Calculated properties

* Ti3Au (P4/mmm), +2% biaxial strain in the (001) plane, other dimensions held: DFT-PBEsol (remark: without LO-TO splitting) maximum zone-center phonon frequency (no LO-TO splitting) 266 cm^-1